First-principles data

According to a collision-limit estimate on PBE0-D3(BJ) with Lindemann falloff, the gas-phase reaction Ni(Me-amd)2 → Ni(CH3NCNCH3)(Me-amd) + CH3 (Me-amd: N,N'-dimethylacetamidinate) (remark: not checked against measurements) has an upper bound on the rate constant as log10(k/s⁻¹), 300 °C, 100 Pa N2 of -9.5. At the a collision-limit estimate on ωB97M-V//PBE0-D3(BJ) with Lindemann falloff level, the gas-phase reaction CH3C(CH3)2CH3 → CH3C(CH2)(CH3)CH3 + H (remark: not checked against measurements) shows an upper bound on the rate constant as log10(k/s⁻¹), 300 °C, 100 Pa N2 of -20.6. According to a collision-limit estimate on PBE0-D3(BJ) with Lindemann falloff, the gas-phase reaction Rh(Me-amd)(CO)2 → Rh(CO)2 + Me-amd (Me-amd: N,N'-dimethylacetamidinate) (remark: not checked against measurements) has an upper bound on the rate constant as log10(k/s⁻¹), 300 °C, 100 Pa N2 of -12.8. At the a collision-limit estimate on ωB97M(2)//PBE0-D3(BJ) with Lindemann falloff level, the gas-phase reaction SiF3CH3 → CH3 + SiF3 (remark: not checked against measurements) shows an upper bound on the rate constant as log10(k/s⁻¹), 300 °C, 100 Pa N2 of -20.8. At the a collision-limit estimate on ωB97M-V//PBE0-D3(BJ) with Lindemann falloff level, the gas-phase reaction TiCl4 → TiCl3 + Cl (remark: not checked against measurements) shows an upper bound on the rate constant as log10(k/s⁻¹), 300 °C, 100 Pa N2 of -15.8. At the a collision-limit estimate on ωB97M-V//PBE0-D3(BJ) with Lindemann falloff level, the gas-phase reaction Al(CH3CH(CH2)CH3)2(CH3O) → Al(CH3CH(CH2)CH3)2 + CH3O (remark: not checked against measurements) shows an upper bound on the rate constant as log10(k/s⁻¹), 300 °C, 100 Pa N2 of -25.9. At the a collision-limit estimate on ωB97M(2)//PBE0-D3(BJ) with Lindemann falloff level, the gas-phase reaction AlH2Br → AlHBr + H (remark: not checked against measurements) shows an upper bound on the rate constant as log10(k/s⁻¹), 300 °C, 100 Pa N2 of -19.5. At the a collision-limit estimate on r2SCAN-D4//PBE0-D3(BJ) with Lindemann falloff level, the gas-phase reaction Rh(cod)Cp → Rh(cyclo[CH2CH2CHCHCH2CHCHCH])Cp + H (cod: 1,5-cyclooctadiene) (remark: not checked against measurements) shows an upper bound on the rate constant as log10(k/s⁻¹), 300 °C, 100 Pa N2 of -14.8. At the a collision-limit estimate on r2SCAN-D4//PBE0-D3(BJ) with Lindemann falloff level, the gas-phase reaction Ru(cymene)(chd) → Ru(cymene) + chd (chd: 1,3-cyclohexadiene, cymene: p-cymene) (remark: not checked against measurements; the products need a change of spin) shows an upper bound on the rate constant as log10(k/s⁻¹), 300 °C, 100 Pa N2 of -12.0. According to a collision-limit estimate on ωB97M-V//PBE0-D3(BJ) with Lindemann falloff, the gas-phase reaction SiH2(CH3)2 → SiH2CH3 + CH3 (remark: not checked against measurements) has an upper bound on the rate constant as log10(k/s⁻¹), 300 °C, 100 Pa N2 of -16.2. According to a collision-limit estimate on ωB97M(2)//PBE0-D3(BJ) with Lindemann falloff, the gas-phase reaction Ru(chd)(CO)3 → Ru(CO)3 + chd (chd: 1,3-cyclohexadiene) (remark: not checked against measurements) has an upper bound on the rate constant as log10(k/s⁻¹), 300 °C, 100 Pa N2 of -7.1. According to a collision-limit estimate on PBE0-D3(BJ) with Lindemann falloff, the gas-phase reaction SiH3OCH3 → SiH3O + CH3 (remark: not checked against measurements) has an upper bound on the rate constant as log10(k/s⁻¹), 300 °C, 100 Pa N2 of -16.3. At the a collision-limit estimate on ωB97M-V//PBE0-D3(BJ) with Lindemann falloff level, the gas-phase reaction cyclo[CH(SiH3)CHCHCHCH] → cyclo[C(SiH3)CHCHCHCH] + H (remark: not checked against measurements) shows an upper bound on the rate constant as log10(k/s⁻¹), 300 °C, 100 Pa N2 of -14.5. According to a collision-limit estimate on ωB97M(2)//PBE0-D3(BJ) with Lindemann falloff, the gas-phase reaction HMe-amd → CH3NC(CH3)NH + CH3 (HMe-amd: N,N'-dimethylacetamidine) (remark: not checked against measurements) has an upper bound on the rate constant as log10(k/s⁻¹), 300 °C, 100 Pa N2 of -12.1. At the a collision-limit estimate on ωB97M(2)//PBE0-D3(BJ) with Lindemann falloff level, the gas-phase reaction Ru(CH2CHCHCH2)(PhEt) → Ru(CH2CHCHCH2) + PhEt (PhEt: ethylbenzene) (remark: not checked against measurements; far from the other functionals) shows an upper bound on the rate constant as log10(k/s⁻¹), 300 °C, 100 Pa N2 of -12.8. According to a collision-limit estimate on CCSD(T)//PBE0-D3(BJ) with Lindemann falloff, the gas-phase reaction TaH3Cp2 → TaHCp2 + H2 (remark: not checked against measurements; the products need a change of spin) has an upper bound on the rate constant as log10(k/s⁻¹), 300 °C, 100 Pa N2 of 5.6.